WC gives a nanosheet of SnSTe a N(E) within ~0.2 eV of EF of 0.652 states/eV per atom.
r²SCAN predicts that a nanosheet of Ge₃BiSb₅Te₁₂ has an ionization potential of 5.07 eV.